DFT results

| Compound | Symmetry | Case | Functional | Calculated minimum vertical band gap [eV] | experimental value |
|---|---|---|---|---|---|
| Sr2ZrPbO6 | P4/mmm | on the lattice of Ba2ZrPbO6 | HSE06@PBE | 3.008 | - |
| ordered In<sub>0.5</sub>Ga<sub>0.25</sub>Al<sub>0.25</sub>As | P-42m | - | B3LYP | 1.173 | - |
| Lu<sub>2</sub>O<sub>4</sub>Zn | I4/mmm | using the ZnLa<sub>2</sub>O<sub>4</sub> cell parameters | SCAN | 2.988 | - |
| HfZrSiGeO8 | I-4 | - | PBE0@PBE | 7.038 | - |
| thortveitite-type magnesium diarsenate | C2/m | - | PBE+rVV10L | 3.377 | - |
| As<sub>2</sub>BiO<sub>10</sub>Sb | P-1 | ε<sub>biax</sub> = +2% in the (100) plane, all other strains zero | WC | 0.839 | - |
| ordered Sn<sub>0.0625</sub>Ge<sub>0.0625</sub>Si<sub>0.875</sub> | P-42m | +1.5% strain applied along the [001] axis | DFT (PBEsol) | 0.166 | - |
| rock-salt barium monosulfide | - | ε = +2% along [110], all other strain components zero | DFT (PBEsol) | 2.119 | unstrained BaS (NaCl type, Fm-3m): smallest direct gap = 3.94 eV (single crystal, 2 K, direct gap at X point) |
| potassium trifluorostannate(II) | Pm-3m | - | WC | 1.544 | - |
| CdS<sub>3</sub>Zn<sub>2</sub> | I-4m2 | (001) in-plane biaxial strain of +2% | PBE0@PBE | 3.233 | - |
| MgPbSSe | R3m | - | PBEsol0 | 3.402 | - |
| Al<sub>3</sub>N<sub>8</sub>V<sub>3</sub> | Pm | (100) in-plane biaxial strain of +1.5% | HSE06 hybrid DFT | 1.583 | - |
| ordered CdS<sub>0.25</sub>Se<sub>0.75</sub> | R3m | - | PW91 | 0.620 | - |
| BiNaO<sub>2</sub> | C2/c | ε = +1.5% along [001], all other strain components zero | DFT (PBE) | 1.169 | - |
| ordered Sc<sub>0.5</sub>In<sub>0.25</sub>Al<sub>0.25</sub>N | C2/m | +1.5% [100]/[010] shear strain | DFT (PBE) | 1.829 | - |
| Sn4S7Se | R3m | - | PBE+D3 | 0.965 | - |
| ordered Si<sub>0.5</sub>Ge<sub>0.5</sub> | R-3m | - | r2SCAN meta-GGA | 0.830 | - |
| HfS<sub>2</sub>Se<sub>2</sub>Sn | P3m1 | -0.75% strain applied along the [11-20] axis | HSE06 hybrid DFT | 2.131 | - |
| spinel MgGa2O4 | Fd-3m | - | HSE06@PBE | 4.725 | - |
| C<sub>2</sub>HfSi | P6<sub>3</sub>mc | at p = 6 GPa | HSEsol | 1.753 | - |
| ordered CuAl<sub>0.5</sub>Ga<sub>0.5</sub>O<sub>2</sub> | P-3m1 | - | r2SCAN0 | 4.967 | - |
| InAlO3 | R32 | - | HSE06@PBE | 4.494 | - |
| BaPbHfZrO6 | Pmmm | - | HSE06@PBE | 4.836 | - |
| ScIn2GaN4 | P3m1 | at 10 GPa | HSE06 hybrid DFT | 2.103 | - |